Q: What does r²SCAN+rVV10 give for the reaction Ru(EtCp)2 → C14H17Ru* + H* (by C-H scission; Ru(EtCp)2 = bis(ethylcyclopentadienyl)ruthenium) at a full inhibitor layer of aniline (bound by aniline → C6H6N* + ½ H2; 3.9 per nm²), less one molecule per cell, on clean Cu(100) surface (surface cell area 1.01 nm²) (remark: the inhibitors move aside, over an unknown barrier)?
A: The net Bader charge of the reacting Cu atom at the TS is 0.19 e, the net Bader charge of the reacting C atom at the TS is -0.18 e and the net Bader charge of the reacting H atom at the TS is -0.10 e.